We ran DFT (r2SCAN) on NiCu3 in I4/mmm, No. 139 (-1% uniaxial strain along [100]) and found that its calculated band gap is 0.00 eV. When unstrained Cu0.75Ni0.25 (alloy, Fm-3m) is measured, the band gap is 0 eV (metallic, no gap).